Simulation summary

Calculations on Lu on Hf's site next to Zr on Hf's site in monoclinic HfO2 (P21/c) (charge 0, spin 1/2, about C1 symmetry, nucleus: Hf with 7 O at 2.04 to 2.21 Å, 2.21 Å from the atom with the most spin) with PBEsol on HSE06 geometries yield a Voronoi spin population of the atom of -0.009 electrons.